Computed values

SrNiO2 (111) surface in #19, NM calculation; r2SCAN meta-GGA (remark: may be polar); surface energy per unit area: 1.24 J/m²
Cs15AgPd8I16Cl32 (110) surface in #5; r2SCAN meta-GGA; surface energy per unit area: 0.12 J/m²
K2ThTi2O7 (100) surface in #36; r2SCAN meta-GGA; surface energy per unit area: 0.21 J/m²
(CS2)(S12) in #166, (10-14) slab; r2SCAN+rVV10; surface energy per unit area: 0.13 J/m²
SiP2O7NH3 (11-21) surface in #143; r2SCAN+rVV10; surface energy per unit area: 0.97 J/m²
Mg3ZnS4 (210) surface in #31; r2SCAN meta-GGA; surface energy per unit area: 0.59 J/m²
Eu3GaO in Imma, (110) surface; r2SCAN meta-GGA; surface energy per unit area: 0.93 J/m²
InGaN2 (110) surface in #33; r2SCAN+rVV10; surface energy per unit area: 1.92 J/m²
Ti18Al5Sn7N9 (001) surface in #1; r2SCAN meta-GGA; surface energy per unit area: 0.77 J/m²
CsYTe4 (001) surface in #140; r2SCAN+rVV10; surface energy per unit area: 0.34 J/m²
Cu(HSO4)2 in P21/c, (10-3) surface; r2SCAN+U+rVV10; surface energy per unit area: 0.40 J/m²
CaCu(PO4)(OH) in P212121, (120) surface; r2SCAN meta-GGA; surface energy per unit area: 0.77 J/m²
pyrite-type ZnS2 (210) surface; r2SCAN meta-GGA; surface energy per unit area: 0.39 J/m²
Sr2BeMnO5 (051) surface in #74; r2SCAN meta-GGA; surface energy per unit area: 0.93 J/m²
Nb10Ge7 in P-31m, (21-30) surface; r2SCAN meta-GGA (remark: perhaps lowered by a distortion); surface energy per unit area: 1.97 J/m²
CsTl3F4 in Pm, (110) surface; r2SCAN+rVV10; surface energy per unit area: 0.23 J/m²
Y5Ge4Se14 (10-1) surface in #1; r2SCAN+rVV10 (remark: perhaps lowered by a distortion); surface energy per unit area: 0.59 J/m²
Ca15Sc(BO3)(SeO3)15 in P1, (100) surface; r2SCAN meta-GGA; surface energy per unit area: 0.24 J/m²
LiCo2Ni6Ga9As2 (100) surface in #10, NM calculation; DFT (PBEsol); surface energy per unit area: 1.29 J/m²
Be2SiS2Br4 (100) surface in #72; r2SCAN meta-GGA; surface energy per unit area: 0.03 J/m²
NbW3Mo2 (100) surface in #74; r2SCAN meta-GGA; surface energy per unit area: 3.20 J/m²
Al2V3O8 (210) surface in #96; r2SCAN meta-GGA; surface energy per unit area: 1.38 J/m²
CsK7 (331) surface in #225; r2SCAN meta-GGA; surface energy per unit area: 0.12 J/m²
CrGaB (010) surface in #63; r2SCAN meta-GGA; surface energy per unit area: 1.06 J/m²